| compound | system | functional | remark | areal number density of film O to electrode W contacts [per nm²] | minimum distance between O in the film and W in the electrode [Å] | average O(film)–W(electrode) contact distance [Å] | areal number density of film Zr to electrode W contacts [per nm²] | minimum distance between Zr in the film and W in the electrode [Å] | average Zr(film)–W(electrode) contact distance [Å] |
|---|---|---|---|---|---|---|---|---|---|
| orthorhombic (Pca2_1) Hf0.5Zr0.5O2(001) ferroelectric capacitor with W(110) electrodes at zero bias | 8 cation planes thick, ordered alloy, bcc W strained to fit the film, single domain, polarization counted from cubic fluorite, with Ga in place of all the outermost cations and 1/2 O removed for each outermost cation at its top interface, polarized away from the top interface, at the interface that the polarization points toward | r²SCAN+rVV10 | not checked against measurements; an interface reacted | 8.8 | 2.01 | 2.07 | 15.1 | 2.86 | 3.29 |